{"formula": "alpha-TeO2", "xc": "an optimally tuned hybrid (PBE-based)", "SR exact-exchange weight from optimal tuning [%]": 22.8, "second central moment of the Wannier function used in the tuning procedure [Å²]": 1.03}
{"formula": "trigonal SmMgCuAs2", "sg": "P3m1", "xc": "r²SCAN", "volume per atom [Å³/atom]": 22}